PBEsol gives a neutral Ag-on-Al antisite in cubic AlAgCs₂Cl₆ (space group Fm3̄m) (40-atom cell, from the pure elements) (remark: doubtful) an E_f of 4.29 eV.
LDA predicts that a neutral S monovacancy (site 1 of 3) in trigonal ordered ZrS₁.₅Te₀.₅ (space group P3m1) (24-atom cell) has a N(E) within ~0.4 eV of EF of 0.393 states/eV per atom.